{"compound": "free monolayer of h-BN", "system": "one impact of a neutral 25 eV F atom, normally incident, impact parameters 0.71 Å (B, at the top) and 0.73 Å (N, at the top), 0 K, depth zero at the highest host atom, positive inward, negative outward", "method": "r²SCAN molecular dynamics", "remark": "one trajectory, not a mean", "potential energy gained by the system at time 49.5 fs [eV]": 16.11, "potential energy gained by the system at time 76.5 fs [eV]": 12.13, "potential energy gained by the system at time 134.2 fs [eV]": 13.07, "potential energy gained by the system at time 226.3 fs [eV]": 11.38, "potential energy gained by the system at time 303.9 fs [eV]": 5.83, "potential energy gained by the system at time 416.8 fs [eV]": 6.96}
{"compound": "amorphous In-Ga-Zn oxide (In:Ga:Zn = 3:1:1)", "system": "Ga atom (bonded to 5 O at 1.85 to 2.00 Å), defect-free, quenched sample 7", "method": "r2SCAN meta-GGA", "remark": "such values missed their lab check; a learned potential made the glass", "⁷¹Ga quadrupole coupling constant (C_Q) [MHz]": -24.5, "ηQ": 0.81}
{"compound": "ordered Hf0.5Zr0.5O2", "space_group": "Pc, no. 7", "system": "Al-for-Hf substitution neighboring an Y-for-Hf substitution, polar orthorhombic phase, Hf and Zr in alternate (001) planes, charge -1, spin 1/2, about C1 symmetry, nucleus: O with 1 Zr at 2.06 Å, 1 Hf at 2.10 Å and 1 Y at 2.14 Å, 2.92 Å from the atom with the most spin", "method": "r²SCAN on HSE06 geometries", "remark": "this charge is never the stable one", "CQ(¹⁷O) [MHz]": 1.50, "spin density integrated over the atom's Voronoi cell [electrons]": 0.025}
{"compound": "ordered Ga0.125Al0.875N", "space_group": "Cm, no. 8", "system": "Mn-for-Ga substitution, ordered phase of the alloy", "method": "r²SCAN with HSE06 band edges", "remark": "this method missed its lab check", "highest thermodynamically stable charge state [e]": 2, "lower limit of the stable charge states [e]": -1}
{"compound": "nickel interstitial in amorphous Y2O3", "system": "lowest-energy site per supercell, averaged over supercells", "method": "DD-PBE0 on r²SCAN geometries", "remark": "not checked against measurements; a learned potential made the glass; an electronic state is unsure", "trap level Et − Ev (+1/0) [eV]": 4.10}
{"compound": "one adsorbed Ta atom on the bare (110) surface of RuAl", "method": "transition-state theory on RPBE with rev-vdW-DF2's prefactor", "remark": "the same calculation in r2SCAN+rVV10 missed its lab check on barriers", "rate constant k_hop(25 °C) per path, easiest direction [s⁻¹]": 6.6e-15, "rate constant k_hop(100 °C) per path, easiest direction [s⁻¹]": 1.5e-09, "rate constant k_hop(250 °C) per path, easiest direction [s⁻¹]": 0.0018, "rate constant k_hop(400 °C) per path, easiest direction [s⁻¹]": 4.3}
{"compound": "sulfur vacancy with an added fluorine atom near the interface of amorphous HfO2 deposited on monolayer MoS2", "system": "d = 1.5 Å from interface 1 into ML MoS2", "method": "r²SCAN+rVV10", "remark": "one site in one model; shallow levels aren't counted", "most stable charge state for EF at the valence band maximum of monolayer MoS2 [e]": 1, "energetically favored charge state for a Fermi energy at the bottom of the conduction band of single-layer MoS2 [e]": 0.00}
{"compound": "Cl-terminated Ge(111) (one Cl per top Ge atom) with 1.6 Cl per nm² additionally adsorbed", "system": "lateral cell area of 1.25 nm²", "method": "r²SCAN+rVV10", "remark": "a rebuilt layer, which a real surface needn't reach", "mean QTAIM (Bader) atomic charge in the starting surface, surface Ge subsequently bonded to 1 added Cl [e]": -0.01, "mean QTAIM (Bader) atomic charge of surface Ge in the modified surface, 1 added Cl attached [e]": 0.36, "initial mean bond distance to back-bonded Ge neighbors, intact bonds, for surface Ge that takes up 1 added Cl [Å]": 2.450, "final mean length of surviving Ge–Ge back bonds at surface Ge coordinated by 1 added Cl [Å]": 2.418}
{"compound": "amorphous phase of In-Ga-Zn-O with 3:2:1 cation stoichiometry", "system": "O atom (bonded to 2 In and 2 Ga at 1.93 to 2.46 Å), melt-quench model no. 8, without defects", "method": "r2SCAN meta-GGA", "remark": "such values missed their lab check; a learned potential made the glass", "¹⁷O quadrupolar coupling constant C_Q [MHz]": 2.76, "ηQ": 0.30}
{"compound": "gas-phase ion-pair formation e⁻ + WCl4(OiPr)2 → WCl3(OiPr)2⁺ + Cl⁻ + e⁻", "method": "PBE0-D3(BJ)//ωB97X-D3(BJ)", "remark": "not checked against measurements", "thermochemical threshold Eth(0 K) [eV]": 6.19}
{"compound": "titanium", "space_group": "P63/mmc, no. 194", "system": "freestanding 1.27 nm (10-10) film, 10 atomic planes, top and bottom Ti-terminated and truncated 0.85 Å above the next plane, [1-210] transport at 300 K", "method": "r2SCAN meta-GGA", "remark": "not checked against measurements; magnetic here, unlike the bulk, perhaps spuriously; functionals differ widely on its moments", "width-normalized ballistic conductance [G₀/nm]": 9.08, "ballistic conductance per unit area [×10¹⁵ S/m²]": 0.554, "specific ballistic conductance (G/A) divided by its bulk value": 0.904, "(σ/τ)/(σ/τ)_bulk at equal constant τ": 0.787, "relative contribution of the majority spin channel to the total ballistic conductance [%]": 61}
{"compound": "aqueous oxidation of the Si-H bond of Si-H at a corner of a ten-atom cage cut from silicon and capped with H, as on a (111) face (a cluster model of silicon) by H2SO5", "system": "microsolvated by 3 additional waters, 1 M etchant with its components preassociated, oxidation in a single step", "method": "ωB97M-V/SMD//B3LYP-D4", "remark": "this method missed its lab check; B3LYP-D4 and ωB97M-V disagree, so the saddle may be misplaced; probably too high, as this functional overestimates saddles with a long O-O bond", "gas-phase electronic contribution to ΔG‡ at 25 °C [kJ mol⁻¹]": 94.1, "implicit solvation contribution to the free energy barrier at 25 °C [kJ mol⁻¹]": 3.1, "zero-point energy contribution to the Gibbs free energy of activation at 25 °C [kJ mol⁻¹]": -10.8, "thermal enthalpy component of the free energy barrier at 25 °C [kJ mol⁻¹]": 4.6, "entropic contribution (−TΔS‡) to the Gibbs free energy of activation at 25 °C [kJ mol⁻¹]": 45.8}
{"compound": "amorphous In-Ga-O with In:Ga = 3:1", "system": "O atom (of a hydroxyl; neighbours In at 2.24 Å (which has 6 O), In at 2.28 Å (5 O), In at 2.33 Å (6 O); H at 1.004 Å; 1.0 Å from the defect) at interstitial H (charge +1; as a hydroxyl; nearest metals In at 2.6 Å, In at 2.6 Å, In at 2.6 Å, In at 2.8 Å and In at 3.2 Å)", "method": "r²SCAN with half a core hole", "remark": "such values missed their lab check; a learned potential made the glass; includes a lasting rearrangement of the glass", "O K-edge XANES onset shift (same atom, with defect minus without) [eV]": 1.56, "defect-induced shift of the same atom's O K-edge absorption centroid [eV]": 1.51}
{"compound": "monoclinic HfO2", "space_group": "P21/c", "system": "C on O's site next to Y on Hf's site, charge +2, spin 1/2, on the O site with 3 Hf at a mean 2.08 Å, about C1 symmetry, nucleus: O with 1 C at 1.37 Å, 1 Hf at 2.12 Å and 1 Y at 2.29 Å, 1.37 Å from the atom with the most spin", "method": "PBEsol on HSE06 geometries", "isotropic ¹⁷O hyperfine constant A_iso [MHz]": -5.67, "¹⁷O anisotropic hfi parameter (A∥ − a)/2 [MHz]": -20.9, "CQ(¹⁷O) [MHz]": -7.12, "spin density integrated over the atom's Voronoi cell [electrons]": 0.128}
{"compound": "interstitial oxygen in amorphous indium gallium oxide (In:Ga = 1:5)", "system": "site where the defect resides as a peroxide in charge state 0, first O coordinated by Ga (1.87, 2.12 Å), second O by Ga (1.89 Å)", "method": "DD-PBE0", "remark": "a learned potential made the glass; not checked against measurements, and a related check on crystals missed; one site in one model; includes a lasting rearrangement of the glass", "trap depth Ec − Et (0/−2) [eV]": 2.08, "trap level Et − Ev (0/−2) [eV]": 2.38}
{"compound": "adsorbed CH3CCH3 → adsorbed CH3CCH2 + adsorbed H on η2-CuAl(001) with Al/Cu termination, lattice axes labelled so that b < c < a", "method": "rev-vdW-DF2", "breaking C-H bond distance at the TS [Å]": 1.48, "magnitude of the imaginary vibrational wavenumber at the saddle point, slab kept rigid [cm⁻¹]": 866, "total net Bader charge of the adsorbed species in the TS geometry [e]": -1.13, "zero-point vibrational energy correction to the forward reaction barrier [eV]": -0.17}